Calculated properties

## TaPtS4 (tantalum platinum sulfide) in P2/m, #10
PET-OMAD-S (machine-learned potential) results
remark: doubtful: it includes the strain energy of another functional's geometry
formation energy per atom: -0.64 eV/atom

## TaTi3C4 (tantalum titanium carbide) in Pm-3m, #221
DFT (PBE) results
formation energy per atom: -0.89 eV/atom

## Hg4Ga4SSe7 in P3m1
r2SCAN+D3(BJ) results
formation energy per atom: -0.22 eV/atom

## ScGaO3 in Pnma
MACE-MPA-0 (machine-learned potential) results
formation energy per atom: -2.79 eV/atom

## LaRhSi3 (lanthanum rhodium silicide) in I4mm, #107
optB88-vdW results
formation energy per atom: -0.78 eV/atom

## InAl2GaAs3Sb in P1, #1, ordered, space group P1, 54% unlike pairs
r2SCAN meta-GGA results
formation energy per atom: -0.44 eV/atom

## ZrHfO4 (zirconium hafnium oxide) in P-4m2, #115
DFT (PBEsol) results
formation energy per atom: -3.56 eV/atom

## CaCu2P2 (calcium copper phosphide) in I4/mmm, #139
r2SCAN meta-GGA results
formation energy per atom: -0.65 eV/atom

## WSTe in P-6m2
DFT (PBE) results
remark: doubtful: it includes the strain energy of another functional's geometry
formation energy per atom: -0.32 eV/atom

## Eu2Mn2Zn3Sb (europium manganese zinc antimonide) in Cmcm, #63
PBE+U results
formation energy per atom: -0.18 eV/atom

## CdI2-type FeCl2, octahedral 1T input geometry
r2SCAN+rVV10 results
remark: doubtful: it includes the strain energy of another functional's geometry
formation energy per atom: -1.11 eV/atom
expt.: FeCl2 (lawrencite, R-3m): formation enthalpy -341.8 kJ/mol (298 K)

## K4Na2Ni2O5 (potassium sodium nickel oxide) in P42/mnm, #136
PBE+U results
formation energy per atom: -1.31 eV/atom